{"compound": "Ca4Sb2Te", "space_group": "I-42d", "system": "p-type conduction", "method": "HSE06 + spin-orbit coupling", "thermopower S with 1e+18 carriers/cm³ at 600 K [μV/K]": 485, "thermopower S with 1e+19 carriers/cm³ at 600 K [μV/K]": 294, "thermopower S with 1e+20 carriers/cm³ at 600 K [μV/K]": 139, "thermopower S with 1e+21 carriers/cm³ at 600 K [μV/K]": 39}
{"compound": "Ba3FeN3", "space_group": "P63/m", "method": "DFT-r2SCAN", "convex hull distance ΔE_hull [meV/atom]": 0.0, "density ρ [g/cc]": 5.36}